Calculated properties

Task: estimate the PBEsol result for the band of the Si-O stretch of OH bonded to Si (mixed with the motion of the slab's own bonds; bend of OH bonded to Si; 5 modes per cell) at the reacting site before the step O-Hf(C5H5)(OH)2* + H2O → O-Hf(OH)3* + CpH (earlier: HfCp(NMe2)3 binds at O-H and loses NMe2 as HNMe2, then H2O replaces the grafted group's NMe2 with OH, releasing HNMe2 (twice)) on (101) surface of α-cristobalite SiO2 with 4.9 Q³ silanols/nm² (1.6 nm² surface cell) (remark: not checked against measurements; rough, from few k-points).
Answer: in-plane IR intensity per cell (x + y) 590 km/mol